First-principles data

When Li2V3O5 [P42/m] is calculated with HSE06, the calculated least direct gap is 0.50 eV and the density is 4.59 g/cm³.
We ran HSE06 on monoclinic RuLi5O4 [C2/m, #12] and found that its calculated least direct gap is 3.29 eV.
We ran HSE06 on rhombohedral MnSr2BaPHF4 [R3m, #160] and found that its calculated least direct gap is 2.73 eV.
We ran HSE06 on orthorhombic Mg2BO4H [Pna21, #33] and found that its calculated least direct gap is 7.30 eV.
We ran r2SCAN+U on monoclinic WNi2O5 [P21/c, #14] and found that its calculated least direct gap is 2.08 eV.
We ran r2SCAN on TbZrVO6 [P2/c] (remark: 4f levels left out) and found that its calculated least direct gap is 3.02 eV.
We ran r2SCAN on trigonal Zn3BaO4 [P3121, #152] and found that its calculated least direct gap is 1.91 eV.
When Li4MnSi2O7 [Cc] is calculated with HSE06, the calculated least direct gap is 5.11 eV, the density is 2.89 g/cm³ and the energy above competing phases is 12 meV/atom.
We ran HSE06 on rhombohedral B3C2N3 [R-3c, #167] and found that its calculated least direct gap is 2.60 eV.
We ran r2SCAN on tetragonal Ti2PtO6 [P42/mnm, #136] and found that its calculated least direct gap is 1.27 eV.
When trigonal MnCuNaSe2 [P3m1, #156] is calculated with HSE06, the calculated least direct gap is 1.77 eV.
We ran HSE06 on cubic NaK6CsGe6Si2 [Pa-3, #205] and found that its calculated least direct gap is 2.17 eV.
We ran r2SCAN on monoclinic AlIn2O4 [C2/m, #12] and found that its calculated least direct gap is 2.90 eV.
When monoclinic FeNi2F7 [P21/c, #14] is calculated with r2SCAN+U, the calculated least direct gap is 3.26 eV.
We ran HSE06 on monoclinic Al2AgLiTe4 [Pm, #6] and found that its calculated least direct gap is 1.57 eV.
When hexagonal VTe [P63/mmc, #194] is calculated with HSE06, the calculated least direct gap is 1.38 eV.
We ran HSE06 on Mn4SnTe2 [I4/mmm] and found that its calculated least direct gap is 1.18 eV.
When tetragonal TiZn2O4 [P4322, #95] is calculated with HSE06, the calculated least direct gap is 4.16 eV. In experiments on TiZn2O4 (cubic inverse spinel, Fd-3m), the optical gap is 3.44 eV (direct Tauc plot, phase assigned within multiphase powder, diffuse reflectance Tauc plot).
When NaCaAs [F-43m] is calculated with HSE06, the calculated least direct gap is 2.34 eV, the calculated band gap with spin-orbit coupling is 2.24 eV, the density is 2.75 g/cm³ and the energy above competing phases is 10 meV/atom.
We ran HSE06 on monoclinic Ba3NF3 [P21/m, #11] and found that its calculated least direct gap is 2.62 eV.
When monoclinic Tc3La2O9 [C2/c, #15] is calculated with HSE06, the calculated least direct gap is 2.67 eV, the density is 6.58 g/cm³ and the energy above competing phases is 35 meV/atom.
When tetragonal MoIn2O6 [P42/mnm, #136] is calculated with HSE06, the calculated least direct gap is 2.32 eV.
When orthorhombic WOI2 [Pmmn, #59] is calculated with r2SCAN+rVV10, the calculated least direct gap is 0.35 eV.
We ran HSE06 on rhombohedral ZnSiN2 [R-3m, #166] and found that its calculated least direct gap is 4.36 eV.